Calculated properties

Ca4SbTe2Cl (space group No. 139) by HSE06 (remark: doubtful) → CBM effective mass 0.37 m₀
Al3AsSb2 (space group No. 156) by EV93 → CBM effective mass 0.14 m₀